Computed values

| crystal | space group | system | functional | remark | b(¹⁸³W) (hyperfine tensor with A∥ = a + 2b) [MHz] |
|---|---|---|---|---|---|
| monoclinic HfO2 | - | W_{Hf}-Lu_{Hf} complex, charge -1, spin 1, about C1 symmetry, nucleus: W with 7 O at 1.99 to 2.19 Å, part of the defect and with the most spin | r2SCAN on HSE06 geometries | transition-metal guests' couplings missed their lab check; the orbital term is left out, and may be large; the isotropic part lacks core polarization; in a test radical the isotropic part was over 25% off the all-electron value | 8.75 |
| InGaZnO4 | P2/m | W on In's site next to a vacancy of Ga, Ga and Zn ordered in rows, charge -1, spin 1/2, on the In site with 6 O at a mean 2.19 Å, about C1 symmetry, nucleus: W with 6 O at 1.80 to 2.10 Å, part of the defect and with the most spin | r2SCAN on HSE06 geometries | transition-metal guests' couplings missed their lab check; sensitive to the k-mesh; the orbital term is left out, and may be large; the isotropic part lacks core polarization; in a test radical the isotropic part was over 25% off the all-electron value | -29.2 |